Formula, Theory, Remark, ΔE_ads from the free atom (negative = exothermic) [eV]
single tungsten adatom on Al(111) whose surface layer is a quarter Ta, DFT (PBEsol), "the same calculation in r2SCAN+rVV10 missed its lab check on metal adatoms; the adatom is metastable, as it's lower once it enters or rearranges the surface; the added element's arrangement is assumed", -5.152
a single Zr adatom on Ir(100), RPBE, the same calculation in r2SCAN+rVV10 missed its lab check on metal adatoms, -7.965
isolated Pt atom adsorbed on 1L-WSe₂ at +3% biaxial strain, rev-vdW-DF2, the same calculation in r2SCAN+rVV10 missed its lab check on metal adatoms, -2.941